{"formula": "K₄BaSnSe₂Te₂", "sg": "Pm", "xc": "r²SCAN", "average distance from the Ba site to its first coordination shell [Å]": 3.022}